DFT results

At the PBEsol level, a (001) slab of CrHfP (thickness ≈ 8 Å, Fe substituted for the outermost Hf) (remark: doubtful) shows a DOS near EF (about ±0.2 eV) of 0.988 states/eV per atom, a spin polarisation in the vicinity of the Fermi level of -18.39 % and a highest spin moment of any atom of 2.284 Bohr magnetons.
At the r2SCAN level, orthorhombic AlO8ScTa2 (space group Cmmm, orthorhombic) shows a heat of formation of -3.29 eV per atom.
At the r²SCAN+D3(BJ)-ATM level, tetragonal RhTi2(001) (space group I4/mmm, tetragonal) (film 4.8 angstroms in thickness) shows a calculated band gap Eg of 0.00 eV. Experiment gives bulk RhTi2 (phase not stated) a band gap of 0 eV (a metal, no gap).
At the PBEsol level, a neutral Fr vacancy in FrSbO3 (space group P-1) (30-atom cell, from the pure elements) (remark: doubtful: the cell isn't fully relaxed) shows a defect formation energy of 4.55 eV.
At the HSE06 level, the neutral O self-interstitial in monoclinic La4LuO9Y (space group Cm, monoclinic) (supercell size: 30 atoms) shows a calculated largest eigenvalue gap in the neighborhood of the Fermi level of 5.174 eV and a calculated HOMO-LUMO gap of 5.174 eV.
According to HSE06, rhombohedral Ag3As2Rb3 (space group R-3m, rhombohedral) has a single-crystal elastic constant C44 of 10.12 GPa, a Poisson's ratio (Voigt–Reuss–Hill average) of 0.317, a longitudinal sound velocity vl (polycrystalline) of 2.574 km s⁻¹, a speed of sound (shear waves, polycrystal) of 1.334 km s⁻¹ and a Debye temperature from elastic constants of 141.4 K.
According to r2SCAN, tetragonal Nb8Ni(100) (space group I4/mmm, tetragonal) (film 19.1 angstroms in thickness) has a DOS near EF (about ±0.2 eV) of 1.016 states/eV per atom.
At the TASK level, monoclinic O6Sn5 (space group P21/c, monoclinic) shows a calculated largest eigenvalue gap in the neighborhood of the Fermi level of 2.509 eV and a calculated HOMO-LUMO gap of 2.509 eV.
According to LDA, a substitutional In impurity at the Ge site in monoclinic GeO4Zr (space group C2/c, monoclinic) (on 1 of 4 sublattice sites) has a total spin magnetic moment of the cell of 1 Bohr magnetons and a highest spin moment of any atom of 0.104 Bohr magnetons.
According to PBEsol, a neutral vacant Mg site (next to 10 Mg, 1 Si and 1 Zn) in hexagonal Mg14SiZn (space group P-6m2, hexagonal) (vs. pure elements, 32 atoms/cell) has a defect formation energy of 0.71 eV.
According to rev-vdW-DF2, a substitutional Ta impurity at the W site (next to 3 S and 3 Se) in trigonal ordered WS1.5Se0.5 (space group P3m1, trigonal) (12.5% Ta-doped) has a calculated largest eigenvalue gap in the neighborhood of the Fermi level of 0.545 eV and a calculated HOMO-LUMO gap of 0.000 eV.
At the r2SCAN level, a neutral vacant La site in rhombohedral Ca3La2 (space group R-3m, rhombohedral) (supercell size: 35 atoms) shows a mean radial shift ⟨Δr⟩ of the defect's first neighbours (negative if inward) of 0.025 Å and a largest host-atom relaxation distance of 0.171 Å.